DFT results

r2SCAN meta-GGA gives Ba2NiPtO6 (space group P21/m) (face: (1 1 1)) a surface energy of the lowest termination of (111) of 1.21 J/m².
r²SCAN+rVV10 gives B2 HNa a surface energy of the lowest termination of (111) of 0.18 J/m².